Computed values

1. Ga4Al3P7 [Imm2], neutral phosphorus vacancy (site 1 of 4), supercell of 28 atoms: hybrid DFT (HSE06) theoretical widest gap near the Fermi level 0.763 eV, theoretical gap between filled and empty levels 0.000 eV